Mg₂O₄V [I4₁/amd], (001) face
functional: r2SCAN
surface energy per unit area: 1.05 J/m^2

Mg5Si2O8F2 [P21/c]
functional: HSE06
computed E_gap: 7.02 eV